Computed values

HSE06 run on K2LiScCl6 (No. 87) finished: calculated band gap = 5.51 eV
r²SCAN run on (001)-oriented Pd2AuCu2 surface (No. 12), 12.9 Å film finished: calculated band gap = 0.00 eV
HSE06 run on (11-20)-oriented RhZn2Ga surface (No. 194), 10.4 Å film finished: calculated band gap = 0.00 eV
HSE06 run on Zr2Ni4InGa (P-3m1), (11-20) surface, 10.4 Å film finished: calculated band gap = 0.00 eV
LDA run on Cd2SiGePAs3 (P1) finished: calculated band gap = 0.46 eV
HSE12s run on (100)-oriented Nb3Al2 surface (No. 127), 13.9 Å film finished: calculated band gap = 0.00 eV
r2SCAN+SOC run on (110)-oriented Y4AgAl3 surface (No. 123), 7.5 Å film finished: calculated band gap = 0.00 eV
BEEF-vdW run on CaMgGe (P4/nmm) (remark: doubtful: the gap is so narrow that the bands may be crossed or inverted) finished: calculated band gap = 0.11 eV
rVV10 run on LaFI2 (P63/mmc), sheet, 2 layers finished: calculated band gap = 2.57 eV
MS0 run on (010)-oriented PtPdIn surface (No. 12), 8.2 Å film finished: calculated band gap = 0.00 eV
HSE06 run on HfPt2O6 (P-31m) finished: calculated band gap = 3.28 eV
PBEsol run on (0001)-oriented Mg6In8Ga surface (No. 148), 12.2 Å film finished: calculated band gap = 0.00 eV